Simulation summary

r2SCAN+rVV10 run on α-cristobalite SiO2(101) with 4.9 single silanols per nm², surface O atom (bonded to H and Si, and to Hf of the adsorbate; level with the adsorbate-free surface's top heavy atom) beside the adsorbed product of the step O-HfCl3* + MeOH → O-HfCl2(OMe)* + HCl (earlier: HfCl4 binds at O-H and loses Cl as HCl), coverage 0.61 per nm² (remark: the product may have lower forms) finished: bond length O-H = 0.97 Å, bond length O-Si = 1.67 Å, bond length O-Hf (to the adsorbate) = 2.38 Å